Ru2Al3 (space group I4/mmm), As substituting for Ru, 1 in 10
functional: PBEsol
energy of substitution: 2.5 eV